First-principles data

Formula	Space group	Functional	Vibrational free energy (50 K) [meV/atom]	Vibrational free energy (100 K) [meV/atom]	Vibrational free energy (200 K) [meV/atom]	Vibrational free energy (298 K) [meV/atom]	Vibrational free energy (600 K) [meV/atom]	Vibrational free energy (1000 K) [meV/atom]
CuAlSeS	No. 9	r2SCAN	40	37	20	-6	-128	-347
Gd4Zr3O12	No. 2	r2SCAN	60	59	49	31	-60	-238
Cs2GeSe4	No. 12	r2SCAN+rVV10	19	11	-21	-64	-239	-531
AgV(SO4)2	C2/m	r2SCAN+U	89	87	76	59	-25	-187
Al5As2PSe3	Pmm2	r2SCAN	44	41	26	2	-113	-323
Ni4Ge3Si	No. 11	r2SCAN	38	35	21	-4	-121	-336
YGaSi	No. 74	r2SCAN	36	33	16	-11	-137	-362
SrBiCuSe3	No. 11	r2SCAN+rVV10	19	13	-15	-55	-220	-500
KNaSe	No. 62	r2SCAN+rVV10	23	18	-7	-42	-195	-459
MgZr3N4	No. 139	r2SCAN	66	65	58	44	-35	-197
zinc-blende ZnTe	-	r2SCAN+rVV10	23	17	-9	-45	-202	-470
SrNi12B6	R-3m	r2SCAN	56	55	45	27	-67	-248
β-NaAlO2	-	r2SCAN	76	75	67	53	-25	-183
La2Te2S	No. 36	r2SCAN+rVV10	22	15	-12	-50	-211	-485
Nb4O5	P42/nmc	r2SCAN	67	66	59	45	-35	-196
Ga3AsTeSe2	No. 8	r2SCAN+rVV10	28	23	1	-32	-176	-426
SbPoCl	No. 186	r2SCAN+rVV10	16	7	-25	-69	-249	-548
PdCuAsO	No. 129	r2SCAN	38	34	16	-12	-138	-365
ZnCoTeO6	No. 163	r2SCAN+U	75	73	66	52	-25	-181
TmRh3C	No. 221	r2SCAN	38	34	15	-13	-142	-372
Sr2TiO4	No. 14	r2SCAN	58	55	43	22	-79	-270
DyCr4Al8	No. 139	r2SCAN	44	42	30	9	-97	-297
Sr2ZnBiN	P21/m	r2SCAN+rVV10	30	25	2	-32	-178	-431
Ba7Bi(BO3)6	R-3	r2SCAN	79	76	63	42	-55	-236
Cs2Pd3Te4	Fmmm	r2SCAN+rVV10	17	9	-23	-67	-244	-539
Ba2Mn(OH)6	No. 14	r2SCAN+U	149	147	137	120	38	-119
RbSmP4O12	No. 15	r2SCAN	93	92	82	67	-12	-167
KTl4I5	No. 71	r2SCAN+rVV10	6	-8	-54	-111	-333	-687
SrCa(CO3)2	No. 26	r2SCAN	99	97	88	72	-9	-165
ZnBeTe2	No. 31	r2SCAN+rVV10	36	32	12	-18	-152	-387
YNiAl2	No. 63	r2SCAN	40	38	24	0.0	-114	-324
CsAs4O6I	No. 191	r2SCAN+rVV10	56	52	37	13	-99	-303